DFT results

rev-vdW-DF2 run on Cl-transfer step from adsorbed SiCl3 to the Ni(111) surface, SiCl3* → SiCl2* + Cl* (remark: not checked against measurements) finished: energy of reaction with all species adsorbed separately = -0.64 eV
transition-state theory on rev-vdW-DF2//r2SCAN+rVV10 run on Cu (111), bare, RuO4 adsorbed on a full inhibitor layer of CF3COOH (bound by CF3COOH → C2O2F3* + ½ H2; 6.1 per nm²), cell footprint 1.48 nm², gas pressure set to 10 Pa (remark: not checked against measurements; it binds more strongly between the inhibitors; rates may be too high at low temperature; with estimated vibrations) finished: log10(θ) at adsorption-desorption equilibrium for the intact molecule, 250 °C, reactions ignored = -10.3
LAK with a full core hole on r2SCAN geometries run on reduced-density amorphous InGaZnO4 (ρ = 5.53 g cm⁻³), O atom (neighbours Ga at 1.85 Å (which has 3 O), Zn at 1.94 Å (4 O), In at 2.12 Å (6 O); 2.89 Å from the defect) at an O vacancy (charge 0; the missing O was bonded to 1 In, 1 Ga and 1 Zn; nearest metals Ga at 1.6 Å, In at 1.8 Å, Zn at 1.9 Å, Zn at 3.1 Å and Zn at 3.1 Å), smeared by 1 eV, energy axis anchored to the peak position measured for ZnO (remark: not checked against measurements; a learned potential made the glass; includes a lasting rearrangement of the glass) finished: oxygen K-edge photoabsorption cross section at peak 1 of 4 = 0.74 Mb, O K-edge XAS peak cross-section (peak 2 of 4) = 0.84 Mb, maximum cross-section of the 3rd of 4 peaks in the O K-edge absorption spectrum = 0.67 Mb, O K-edge XAS peak cross-section (peak 4 of 4) = 0.38 Mb
transition-state theory on rev-vdW-DF2//r2SCAN+rVV10 run on bare W(110), bis(ethylcyclopentadienyl)ruthenium adsorbed on a full inhibitor layer of butanethiol (bound by BuSH → C4H9* + S* + ½ H2; 2.7 per nm²), 1.48 nm² cell (remark: not checked against measurements; with estimated vibrations) finished: Arrhenius activation energy for molecular desorption (250 °C) = 0.71 eV, log10 of the rate constant for non-dissociative desorption in s⁻¹ at 150 °C = 9.8, log10 of the rate constant for non-dissociative desorption in s⁻¹ at 250 °C = 11.4, log10 of the rate constant for non-dissociative desorption in s⁻¹ at 350 °C = 12.5
DD-PBE0 on r2SCAN geometries run on interstitial Cu atom in hydrogenated amorphous silicon containing 10 at.% hydrogen, charge state -1, EF at midgap, averaged over the lowest-energy site of each cell (remark: not checked against measurements; a learned potential made the glass; the glass settled further in some cells) finished: formation energy with μ_Cu set to the energy of an isolated Cu atom = -3.03 eV
r2SCAN+rVV10 run on V,N-codoped monoclinic HfO2 (P21/c) with V on 3.12% of cation sites and N on 1.56% of anion sites, no applied stress, one SQS realization with cell contents Hf31VO63N finished: effective coordination number (ECN) of V = 3.0, mean interatomic distance from V to its bonded neighbors = 1.772 Å, effective coordination number (ECN) of Hf = 6.7, mean interatomic distance from Hf to its bonded neighbors = 2.126 Å, effective coordination number (ECN) of O = 3.4, mean interatomic distance from O to its bonded neighbors = 2.122 Å
LDA run on 4-layer stack of H-MoTe2 in AbA BcB AbA BcB stacking, stacking notation starts at the bottom, capitals mark anions (remark: not checked against measurements; the LDA lacks long-range dispersion) finished: per-interface interlayer cohesive energy = 13.61 meV/Å^2
ωB97M-V/SMD//B3LYP-D4 with 12 explicit outer waters run on aqueous ionization of [Zn(NO3)(H2O)5]⁺ to [Zn(NO3)(OH)(H2O)3] and H⁺ accompanied by H2O loss, ligand, in any protonation state: nitrate (remark: this method missed its lab check; the method's mean absolute error on like measurements is 1.6 log units) finished: dissociation constant (pKa, 25 °C) = 7.8, standard reaction free energy ΔG° at 25 °C = 44.4 kJ/mol
r2SCAN+rVV10 run on one Na atom on free-standing monolayer h-BN with a single B vacancy, at 4% biaxial tension, where it lands finished: Na Bader charge = 0.89 e, Hirshfeld spin population of Na, N↑ − N↓ = 0.01 μB, net spin moment = 2 μB, nearest-neighbour Na–N distance = 2.34 Å
RPBE//rev-vdW-DF2 run on reaction Ru(acac)2(CO)2* + O* → Ru(CH3C(O)CHC(CH2)O)(acac)(CO)2* + OH* on Ru(0001), acac: acetylacetonate (remark: this method puts whole depositions too far uphill) finished: energy of reaction with all species adsorbed separately = -0.11 eV
r2SCAN+rVV10 run on a single Ir adatom on Ir(111) under 3% of biaxial compression (remark: this method missed its lab check on metal adatoms) finished: adatom adsorption energy E_ads (gas-phase atom as zero, negative if bound) = -5.181 eV
r2SCAN+rVV10 run on 2H-tungsten(IV) selenide, substitutional La on the W site finished: shortest La–Se bond length, q = 0 = 2.79 Å, displacement of La from the lattice site in charge state 0 = 0.02 Å